First-principles data

| Compound | Space group | System | Method | Result |
|---|---|---|---|---|
| HfTaNbC2 | C2 | - | r2SCAN | density of states within about 0.4 eV of the Fermi energy 0.304 states/eV per atom; highest zone-center phonon frequency of the computed cell 692.1 cm-1; HfNb2C2–HfTa2C2 mixing energy (Immm endmembers as reference) -1.502 meV atom⁻¹ |
| W2MoSi | P42/mmc | - | LDA | density of states within about 0.2 eV of the Fermi energy 0.453 states/eV per atom |
| Cd3ZnTe3S | Pmm2 | [001] axis strained uniaxially by +2% | PET-OMat-S (machine-learned potential) | lowest optical phonon frequency at Γ (imaginary shown as negative) 31.05 cm-1 |
| InAl4P4As | R3m | - | HSE06 | cell volume per atom 22.0 Å³ per atom |